Sn3Si3N8 in R-3m | r²SCAN | E_form -0.4 eV atom⁻¹
NiAs-type beryllium telluride in P6_3/mmc | HSE06 (remark: doubtful: it includes the strain energy of another functional's geometry) | E_form 0.1 eV atom⁻¹
V3WGa2C2 in P3m1 | PBEsol | E_form -0.5 eV atom⁻¹
B11 TiAu | r²SCAN | E_form -0.5 eV atom⁻¹
Cs3RbPd2Te2Se2 in P1 | vdW-DF3-opt2 | E_form -0.9 eV atom⁻¹
Sb2Te2O7 in C2/m | r2SCAN+rVV10 | E_form -1.2 eV atom⁻¹
Sn3S5Se in R3 | r2SCAN+rVV10 | E_form -0.6 eV atom⁻¹
Rh2Sn3Si in Fmm2 | TPSS (remark: doubtful: it includes the strain energy of another functional's geometry) | E_form -0.4 eV atom⁻¹
Pb2BiNbO6 in P4/mmm | r2SCAN+rVV10 | E_form -1.6 eV atom⁻¹
SnPtSe4 in Imma | PBEsol | E_form -0.4 eV atom⁻¹
Ba4Sr2Te5S in Cm | PBEsol | E_form -1.8 eV atom⁻¹
CuYGeS4 in I-4 | LDA | E_form -1.0 eV atom⁻¹
CuNiSn in P4/nmm | LDA (remark: doubtful: it includes the strain energy of another functional's geometry) | E_form -0.1 eV atom⁻¹
TiWS3Se in P3m1 | SevenNet-0 (machine-learned potential) (remark: doubtful: it includes the strain energy of another functional's geometry) | E_form -1.0 eV atom⁻¹
Hg2Zn3S3Te2 in Cm | mBEEF (remark: doubtful: it includes the strain energy of another functional's geometry) | E_form -0.5 eV atom⁻¹
LaCO3F in P-62m | SevenNet-0 (machine-learned potential) | E_form -2.8 eV atom⁻¹
WAlO4 in P2_1/c | LDA (remark: doubtful: it includes the strain energy of another functional's geometry) | E_form -2.8 eV atom⁻¹
WIr3O8 in R-3 | LDA | E_form -1.5 eV atom⁻¹
SnC5Si2 in Amm2 | HSE06 | E_form 1.1 eV atom⁻¹
PdSe2F in C2221 | LDA (remark: doubtful: it includes the strain energy of another functional's geometry) | E_form -0.6 eV atom⁻¹
tantalum pentoxide in Cmmm | RPA@r2SCAN | E_form -3.0 eV atom⁻¹; vs lab value: Ta2O5 (phase not stated): formation enthalpy -2090 kJ/mol, or -3.09 eV/atom (298 K)
Cd2MgSeTe2 in Imm2 | r2SCAN-L | E_form -0.8 eV atom⁻¹
Zr2Au in I4/mcm | HSE06 (remark: doubtful: it includes the strain energy of another functional's geometry) | E_form -0.3 eV atom⁻¹
Sn2Pt2S4Te3Se in Cm | r2SCAN+D3(BJ) | E_form -0.4 eV atom⁻¹